Computed values

| formula | symmetry | system | method | result |
|---|---|---|---|---|
| Cs<sub>2</sub>RbMnO<sub>4</sub> | P2<sub>1</sub>/m, monoclinic | - | r²SCAN+U | mean atomic volume 22.4 Å3/atom |
| WMo3O12 | Cm | - | DFT (r2SCAN) | total magnetic moment per atom 0.00 μ_B/atom |
| RbRuBr<sub>6</sub> | R-3m, rhombohedral | transition: Néel | r²SCAN linear response, mean field | Néel temperature in the mean-field approximation (linear response) 101 K |
| CaCu<sub>2</sub>O<sub>2</sub> | I4<sub>1</sub>/amd, tetragonal | - | r²SCAN+rVV10 | mean atomic volume 12.8 Å3/atom |
| Pb<sub>3</sub>TiO<sub>5</sub> | P1, triclinic | - | r²SCAN+rVV10 | total magnetic moment per atom 0.00 μ_B/atom |
| Cr<sub>7</sub>Ni<sub>2</sub>Sb<sub>8</sub> | Cm, monoclinic | - | DFT (r2SCAN) | largest atomic magnetic moment 3.40 Bohr magnetons; μ<sub>0M</sub> 0.78 T; magnitude of the spin polarisation P at the Fermi energy 54 %; energy of the lowest non-ferromagnetic order relative to the ferromagnetic state 3 meV per magnetic atom |
| CaAl2S4 | Pc | - | r²SCAN+rVV10 | theoretical density 2.26 g cm⁻³; cohesion energy 4.71 eV/atom |
| CeCu₃Co₄O₁₂ | Im3̄ | - | r²SCAN+U | mean atomic volume 9.1 Å3/atom |